InGa$_3$Al$_8$As$_{12}$ [Cm] / DFT (LDA) / theoretical band gap 1.2 eV
YB2C2 [I4/mcm], (101) surface, 8.5 Å film / DFT-PBEsol / theoretical band gap 0.0 eV [experiment: bulk YB2C2 (phase not stated): band gap 0 eV (a metal, no gap)]
IrRh$_2$Zn [I4/mmm] / PBEsol+DMFT / theoretical band gap 0.0 eV
PbIn$_2$O$_4$ [Fd-3m] / DD-r2SCANH / theoretical band gap 3.6 eV
V$_4$MoMn$_5$ [P4/mmm], (101) surface, film 11.2 angstroms in thickness / DFT-PBEsol (remark: doubtful: the cell isn't fully relaxed) / theoretical band gap 0.0 eV
K$_3$NaAu$_2$As$_2$ [Pm] / PBE0 / theoretical band gap 1.9 eV
TiV2Nb2Cr2 [C2/m] / DFT (LDA) / theoretical band gap 0.0 eV
GdAu$_2$Si$_2$ [I4/mmm] / DFT-PBEsol / theoretical band gap 0.0 eV
Ni$_2$CuIn$_2$ [P3m1], (11-20) surface, film 6.3 angstroms in thickness / DFT-HSE06 / theoretical band gap 0.0 eV
BaMgPb [P4/nmm] / rSCAN / theoretical band gap 0.0 eV
Hf$_2$NiAg$_3$ [P4mm], (110) surface, film 4.8 angstroms in thickness / DFT-HSE06 / theoretical band gap 0.0 eV
CsRh2As2 [I4/mmm], (101) surface, 11.5 Å film / DFT (LDA) / theoretical band gap 0.0 eV
Sc3Co2Zn [P4/mmm] / MGGAC / theoretical band gap 0.0 eV
ZrPd$_2$Al$_5$ [I4/mmm], (100) surface, film 4.1 angstroms in thickness / optB88-vdW / theoretical band gap 0.0 eV
ZnSb$_2$ [P2$_1$/c], (001) surface, film 8.6 angstroms in thickness / DFT-HSE06 / theoretical band gap 1.2 eV
La$_2$Fe$_3$ [P-3m1], (10-10) surface, film 3.5 angstroms in thickness / HISS / theoretical band gap 0.0 eV
Sc$_5$Pd$_4$Al, thin (101)-oriented layer, approximately 10 Å thick, {510} in cubic notation, with gold replacing the outermost palladium / DFT (LDA) / theoretical band gap 0.0 eV
Ta$_5$Nb$_4$Pt [P4/mmm], (110) surface, film 9.3 angstroms in thickness / r2SCAN+SOC / theoretical band gap 0.0 eV
MnTiVS$_4$ [Cm], (010) surface, film 8.1 angstroms in thickness / DFT-r2SCAN (remark: doubtful: so small a gap may close between the k-points) / theoretical band gap 0.0 eV
Ga$_2$NP [Cm] / DFT (LDA) / theoretical band gap 0.0 eV
Pt3PdNi4 [P4mm] / optB88-vdW / theoretical band gap 0.0 eV
Ca$_4$RhAg$_3$ [R-3m], (10-10) surface, film 5.8 angstroms in thickness / DFT-HSE06 / theoretical band gap 0.0 eV
Co3Al4 [R-3m], (10-11) surface, 3.4 Å film / DFT-PBEsol / theoretical band gap 0.0 eV
Cs$_6$K$_4$AgAuBi$_4$ [C2/m] / DFT-HSE06 / theoretical band gap 1.0 eV
TaNb$_2$Al$_9$ [C2/m], (110) surface, film 10.5 angstroms in thickness / DFT-PBEsol / theoretical band gap 0.0 eV
Ba$_2$SnPb$_3$Te$_6$ [Cm] / DFT-HSE06 / theoretical band gap 1.6 eV
VMo$_4$Ge$_3$ [I4/mcm] / DFT-HSE06 / theoretical band gap 0.0 eV
Bi$_3$SeS$_3$ [P2$_1$/m], (010) surface, film 9.6 angstroms in thickness / DFT-HSE06 / theoretical band gap 0.0 eV
CuInSn [F-43m], (110) surface, film 17.8 angstroms in thickness / DFT-HSE06 / theoretical band gap 0.0 eV
BaLaAu2Sn2 [P-3m1] / DFT-HSE06 / theoretical band gap 0.0 eV
V3Mo [Fm-3m], (110) surface, 6.4 Å film / WC / theoretical band gap 0.0 eV
Ag$_7$In$_6$ [R-3m], (10-11) surface, film 9.6 angstroms in thickness / DFT-HSE06 / theoretical band gap 0.0 eV